Calculated properties

At the r²SCAN ΔSCF on r²SCAN+rVV10 geometries level, an O atom (in C5H7O2, which has no bond to the surface; bonded to C; accepting 3 H bonds from N; one of 2 alike) of reacted acetylacetone (enol) (split into C5H7O2 (with no bond to the surface) and H (on N)) on NH$_{2}$/H-terminated AlN(10$\bar{1}$0) (one NH$_{2}$ on each top-layer Al, one H on each top-layer N) (coverage 1.08 per nm²) (remark: not checked against measurements; other products may be lower) shows a core-level O 1s binding-energy shift (relative to O bonded to C in gaseous Hacac) of -2.29 eV, an initial-state part of the O 1s shift (relative to O bonded to C in gaseous Hacac) of -0.93 eV and a final-state (screening) part of the O 1s shift (relative to O bonded to C in gaseous Hacac) of -1.36 eV. According to HSE06 ΔSCF on r²SCAN+rVV10 geometries, an O atom (in CO2; bonded to C) of reacted CO2 (inserted into a surface Si-Si bond) on Si(100)-(2×1), with one F on each dimer atom (coverage 0.85 per nm²) (remark: not checked against measurements; other products may be lower; less sure, as electrons probably drifted into a level that the hole pulls down) has a core-level O 1s binding-energy shift (relative to O bonded to C in gaseous CO2) of -4.13 eV. According to HSE06 ΔSCF, an O atom (bonded to 1 Si at 1.61 Å and 1 Hf at 2.02 Å with an angle of 149°; 3.3 Å from the defect's centre; 0.2 Å into the amorphous SiO2 from the interface) at interstitial O (charge 0; 0.3 Å into the amorphous HfO2 from the interface) in a stack of amorphous HfO2 on amorphous SiO2 (remark: atoms' shifts narrowly missed their lab check; one small model of the interface; a lower structure may be missing) has a core-level O 1s binding-energy shift (relative to the same atom without the defect) of -0.07 eV. According to r²SCAN ΔSCF, an O atom (neighbours Ga at 1.83 Å (which has 4 O), Ga at 1.85 Å (4 O), Ga at 1.85 Å (4 O)) in non-crystalline Ga$_{2}$O$_{3}$ (defect-free, quenched sample 8) (remark: not checked against measurements; a learned potential made the glass) has a core-level O 1s binding-energy shift (relative to its element's mean in the defect-free film) of 0.63 eV.